DFT results

1. SnPb2SiGe4 [Amm2], -1.5% biaxial strain in the (010) plane: SevenNet-l3i5 (machine-learned potential) E$_{strained}$ − E$_{unstrained}$ 2.946 meV atom⁻¹, mean in-plane stress (negative in compression) -1.082 GPa
2. Cd2SSe [P-4m2]: GGA-PBEsol (remark: doubtful: it includes the strain energy of another functional's geometry) formation enthalpy -0.58 eV/atom
3. hexagonal WTaSe$_4$ (tungsten tantalum selenide) [P$\bar{6}$m2, hexagonal]: PET-OMat-S (machine-learned potential) (remark: doubtful: it includes the strain energy of another functional's geometry) formation enthalpy -0.66 eV/atom
4. rhombohedral HfZr$_2$Nb$_2$N$_5$ (hafnium zirconium niobium nitride) [R3m, rhombohedral], at 16 GPa: r²SCAN volume per atom 10.9 A^3/atom
5. AuAg2Cl3 [Cmcm]: GGA-PBEsol volume per atom 21.1 A^3/atom
6. tetragonal Ta-Nb-W-Al compound TaNb$_2$W$_4$Al [P4/mmm, tetragonal]: LDA (VWN) DOS within ~0.2 eV of E$_F$ 0.869 states/eV per atom
7. hexagonal La2O3 [P-3m1]: GGA-PBE relative total energy (Ia$\bar{3}$ phase taken as zero) 24.44 meV atom⁻¹
8. Zn2PCl [P3m1]: PBE+D3(BJ) G$_H$ 14.24 GPa, polycrystalline Young's modulus (Hill) 38.14 GPa, stiffness matrix element C11 90.75 GPa, stiffness matrix element C12 57.50 GPa, stiffness matrix element C13 13.85 GPa, stiffness matrix element C33 45.72 GPa